Computed values

compound & symmetry & case & functional & remark & result \\
\hline
Mg$_2$CuN$_2$ & C2/m & - & PBEsol+DMFT & - & max. long-lived d moment (PM state) 0.000 μ_B; maximum equal-time d-shell moment 0.484 μ_B \\
Ni$_3$Sb & I4/mmm & - & PBEsol+DMFT & - & max. long-lived d moment (PM state) 0.095 μ_B; maximum equal-time d-shell moment 0.966 μ_B; quasi-particle mass in units of the bare band mass 1.467 \\
Ni$_4$GaAl$_3$ & P4/mmm & - & PBEsol+DMFT & - & max. long-lived d moment (PM state) 0.044 μ_B; maximum equal-time d-shell moment 0.942 μ_B; quasi-particle mass in units of the bare band mass 1.165 \\
SnTi$_2$CGe$_2$ & I$\bar{4}$m2 & - & PBEsol+DMFT & - & max. long-lived d moment (PM state) 0.083 μ_B; maximum equal-time d-shell moment 1.528 μ_B; quasi-particle mass in units of the bare band mass 1.097 \\
IrCo2GeSi2 & P4mm & - & PBEsol+DMFT & - & max. long-lived d moment (PM state) 0.210 μ_B; maximum equal-time d-shell moment 1.345 μ_B; quasi-particle mass in units of the bare band mass 1.276 \\
Re2NiSn3 & Cmmm & - & PBEsol+DMFT & - & max. long-lived d moment (PM state) 0.057 μ_B; maximum equal-time d-shell moment 0.983 μ_B; quasi-particle mass in units of the bare band mass 1.060 \\
NbAg$_4$ & I4/m & biaxially strained by -3% in the (001) plane & PBEsol+DMFT & - & max. long-lived d moment (PM state) 0.669 μ_B; maximum equal-time d-shell moment 1.965 μ_B; quasi-particle mass in units of the bare band mass 1.405 \\
TiHfNiAu & P4mm & - & PBEsol+DMFT & - & max. long-lived d moment (PM state) 0.142 μ_B; maximum equal-time d-shell moment 1.643 μ_B; quasi-particle mass in units of the bare band mass 1.158 \\
LiNbSeO$_6$ & R3 & - & PBEsol+DMFT & - & max. long-lived d moment (PM state) 0.000 μ_B; maximum equal-time d-shell moment 1.415 μ_B \\
NbLiCu4 & F-43m & - & PBEsol+DMFT & - & max. long-lived d moment (PM state) 0.441 μ_B; maximum equal-time d-shell moment 1.926 μ_B; quasi-particle mass in units of the bare band mass 1.175 \\
Hf$_2$TaMoS$_4$Se$_4$ & C2/m & - & PBEsol+DMFT & not the ground state & max. long-lived d moment (PM state) 2.164 μ_B; maximum equal-time d-shell moment 2.611 μ_B \\
SnMoS$_3$Te & P3m1 & - & PBEsol+DMFT & - & max. long-lived d moment (PM state) 0.000 μ_B; maximum equal-time d-shell moment 1.747 μ_B; quasi-particle mass in units of the bare band mass 1.023 \\
L10 IrMn & P4/mmm & +2.25% uniaxial strain along [001] & PBEsol+DMFT & - & max. long-lived d moment (PM state) 3.045 μ_B; maximum equal-time d-shell moment 3.352 μ_B \\
TiAu4 & I4/m & - & PBEsol+DMFT & - & max. long-lived d moment (PM state) 0.348 μ_B; maximum equal-time d-shell moment 1.687 μ_B; quasi-particle mass in units of the bare band mass 1.293 \\
cubic perovskite BaMoO$_3$ & Pm$\bar{3}$m & biaxially strained by +2.4% in the (001) plane & PBEsol+DMFT & - & max. long-lived d moment (PM state) 0.716 μ_B; maximum equal-time d-shell moment 1.835 μ_B; quasi-particle mass in units of the bare band mass 1.739 \\
HfTaTi$_2$N$_4$ & Pmmm & - & PBEsol+DMFT & - & max. long-lived d moment (PM state) 0.140 μ_B; maximum equal-time d-shell moment 1.462 μ_B; quasi-particle mass in units of the bare band mass 1.170 \\
Fe$_3$Pb & P6$_3$/mmc & - & PBEsol+DMFT & - & max. long-lived d moment (PM state) 2.108 μ_B; maximum equal-time d-shell moment 2.502 μ_B \\
Sc$_3$VN$_4$ & Cmmm & - & PBEsol+DMFT & - & max. long-lived d moment (PM state) 1.147 μ_B; maximum equal-time d-shell moment 1.952 μ_B; quasi-particle mass in units of the bare band mass 2.404 \\
Ni$_6$AlAs & P4/mmm & - & PBEsol+DMFT & - & max. long-lived d moment (PM state) 0.121 μ_B; maximum equal-time d-shell moment 1.004 μ_B; quasi-particle mass in units of the bare band mass 1.592 \\
Ti$_3$Te & Pm$\bar{3}$m & - & PBEsol+DMFT & - & max. long-lived d moment (PM state) 0.312 μ_B; maximum equal-time d-shell moment 1.675 μ_B; quasi-particle mass in units of the bare band mass 1.345 \\
La$_2$Ru$_2$GeSi & P4mm & at 8 GPa & PBEsol+DMFT & - & max. long-lived d moment (PM state) 0.073 μ_B; maximum equal-time d-shell moment 1.457 μ_B; quasi-particle mass in units of the bare band mass 1.049 \\
hcp cobalt & - & -1% uniaxial deformation along [1$\bar{1}$00] & PBEsol+DMFT & - & max. long-lived d moment (PM state) 0.637 μ_B; maximum equal-time d-shell moment 1.580 μ_B; quasi-particle mass in units of the bare band mass 1.994 \\
W4V2CN & P-3m1 & on the lattice of Ti4V2CN & PBEsol+DMFT & - & max. long-lived d moment (PM state) 0.512 μ_B; maximum equal-time d-shell moment 1.975 μ_B; quasi-particle mass in units of the bare band mass 1.323 \\
CoMnB & Fmmm & - & PBEsol+DMFT & - & max. long-lived d moment (PM state) 1.032 μ_B; maximum equal-time d-shell moment 2.190 μ_B; quasi-particle mass in units of the bare band mass 2.047 \\
MoPt$_2$Cu & Pmmm & - & PBEsol+DMFT & - & max. long-lived d moment (PM state) 0.210 μ_B; maximum equal-time d-shell moment 1.798 μ_B; quasi-particle mass in units of the bare band mass 1.108 \\
Ti$_2$Co & I4/mcm & - & PBEsol+DMFT & - & max. long-lived d moment (PM state) 0.194 μ_B; maximum equal-time d-shell moment 1.651 μ_B; quasi-particle mass in units of the bare band mass 1.249 \\
YNiSiN & P4/nmm & - & PBEsol+DMFT & - & max. long-lived d moment (PM state) 0.072 μ_B; maximum equal-time d-shell moment 0.978 μ_B; quasi-particle mass in units of the bare band mass 1.133 \\
Mn$_2$C & I4/mcm & - & PBEsol+DMFT & - & max. long-lived d moment (PM state) 1.054 μ_B; maximum equal-time d-shell moment 2.270 μ_B; quasi-particle mass in units of the bare band mass 2.344 \\
Sr$_2$Ca$_2$Ru$_4$SiGe$_3$ & I4mm & (001)-plane biaxial strain: +2.4%, cell clamped out of plane & PBEsol+DMFT & - & max. long-lived d moment (PM state) 0.000 μ_B; maximum equal-time d-shell moment 1.405 μ_B; quasi-particle mass in units of the bare band mass 1.070 \\
TaV$_2$MoO$_6$ & R3 & at 7.5 GPa & PBEsol+DMFT & - & max. long-lived d moment (PM state) 2.644 μ_B; maximum equal-time d-shell moment 2.813 μ_B \\
Ti$_2$S & P6$_3$/mmc & - & PBEsol+DMFT & - & max. long-lived d moment (PM state) 0.103 μ_B; maximum equal-time d-shell moment 1.616 μ_B; quasi-particle mass in units of the bare band mass 1.198 \\
Ta$_4$CoSi & I422 & - & PBEsol+DMFT & - & max. long-lived d moment (PM state) 0.142 μ_B; maximum equal-time d-shell moment 1.468 μ_B; quasi-particle mass in units of the bare band mass 1.068 \\